| crystal | system | theory | remark | result |
|---|---|---|---|---|
| reaction Ru(Me-amd)2(CO)* → Ru(Me-amd)(CO)* + Me-amd* on Al/Ru-terminated RuAl(110) | Me-amd: N,N'-dimethylacetamidinate | RPBE//rev-vdW-DF2 | this method puts whole depositions too far uphill | reaction energy with each species adsorbed separately -0.71 eV |
| ligand exchange reaction [Pd(C3H4N2)(H2O)3]²⁺ + C3H4N2 → [Pd(C3H4N2)2(H2O)2]²⁺ + H2O in water | ligand, in any protonation state: pyrazole | r2SCAN-D4/SMD//B3LYP-D4 with 12 explicit outer waters | the same calculation in ωB97M-V/SMD missed its lab check; the method's mean absolute error on like measurements is 2.9 log units | log10 of the stability constant at 25 °C 9.1 |